Calculated properties

1. tetragonal BaMg2AgZn (I4mm): DFT (r2SCAN) nearest neighbours (Ag–Zn) 2.80 Å, nearest neighbours (Mg–Zn) 2.86 Å, nearest neighbours (Ba–Zn) 3.52 Å
2. tetragonal TaFe2Ru (P4mm): DFT (r2SCAN) nearest neighbours (Fe–Fe) 2.53 Å, nearest neighbours (Ta–Fe) 2.64 Å, nearest neighbours (Fe–Ru) 2.65 Å
3. Rb6HCl2F3 (C2/m): r2SCAN+rVV10 nearest neighbours (Rb–F) 2.80 Å, nearest neighbours (Rb–H) 3.05 Å, nearest neighbours (Rb–Cl) 3.15 Å
4. hexagonal CaRh6GeAs3 (P-6m2): DFT (r2SCAN) nearest neighbours (Rh–As) 2.43 Å, nearest neighbours (Rh–Ge) 2.51 Å, nearest neighbours (Ca–As) 3.02 Å
5. C11H11ClNO5Re (Pc): r2SCAN+rVV10 nearest neighbours (H–C) 1.08 Å, nearest neighbours (C–O) 1.16 Å, nearest neighbours (N–C) 1.34 Å, nearest neighbours (Re–C) 1.87 Å, nearest neighbours (Re–Cl) 2.49 Å
6. orthorhombic Sc2Ni8P (Amm2): DFT (r2SCAN) nearest neighbours (Ni–P) 2.06 Å, nearest neighbours (Ni–Ni) 2.34 Å, nearest neighbours (Sc–Ni) 2.67 Å
7. orthorhombic TiFe2Co3 (Cmmm): DFT (r2SCAN) nearest neighbours (Fe–Co) 2.46 Å, nearest neighbours (Ti–Co) 2.50 Å
8. C14H8Mn2MoN12 (P-1): r2SCAN+rVV10 nearest neighbours (N–H) 1.01 Å, nearest neighbours (C–H) 1.08 Å, nearest neighbours (C–N) 1.16 Å, nearest neighbours (Mn–N) 2.02 Å, nearest neighbours (Mo–C) 2.11 Å
9. orthorhombic KF·2H2O (Pmc2_1): r2SCAN+rVV10 nearest neighbours (O–H) 0.98 Å, nearest neighbours (H–F) 1.70 Å, nearest neighbours (K–F) 2.68 Å
10. orthorhombic CuRhSiS4 (Imma): DFT (r2SCAN) nearest neighbours (Cu–S) 2.25 Å, nearest neighbours (Si–S) 2.28 Å, nearest neighbours (Rh–S) 2.36 Å
11. monoclinic Rb2Ti4O9 (rubidium tetratitanate) (C2/m): DFT (r2SCAN) nearest neighbours (Ti–O) 1.72 Å, nearest neighbours (Rb–O) 2.81 Å
12. rhombohedral Na3In3IrO8 (R-3m): DFT (r2SCAN) nearest neighbours (Ir–O) 2.03 Å, nearest neighbours (In–O) 2.19 Å, nearest neighbours (Na–O) 2.42 Å
13. C20H24N6NiO4 (P-1): r2SCAN+rVV10 nearest neighbours (N–Ni) 1.84 Å
14. monoclinic Y2PdGa2 (C2/m): DFT (r2SCAN) nearest neighbours (Pd–Ga) 2.53 Å, nearest neighbours (Ga–Ga) 2.60 Å, nearest neighbours (Y–Ga) 3.05 Å
15. tetragonal VCo2Al3 (P4/mmm): DFT (r2SCAN) nearest neighbours (Co–Al) 2.44 Å, nearest neighbours (V–V) 2.76 Å
16. orthorhombic AgMg2F5 (Cmcm): DFT (r2SCAN) nearest neighbours (Mg–F) 1.96 Å, nearest neighbours (Ag–F) 2.39 Å